Calculated properties

isolated slab with 2 metal-atom layers built from bulk non-polar Pbcn ZrO2 in the (001) orientation, indexed on a 5.0 × 5.6 × 5.2 Å cell, bare / HSE06 on r²SCAN+rVV10 geometries (remark: not checked against measurements) / E(parent bulk) − E(monoclinic P21/c bulk): 112.1 meV per cation
slab model of the antipolar orthorhombic Pbca Hf0.5Zr0.5O2 (211) surface (free-standing, 2 cation layers), indexed on a 10.0 × 5.2 × 5.1 Å cell, Hf and Zr in alternate planes, bare / PBEsol on r²SCAN+rVV10 geometries (remark: not checked against measurements) / E(parent bulk) − E(monoclinic P21/c bulk): 40.9 meV per cation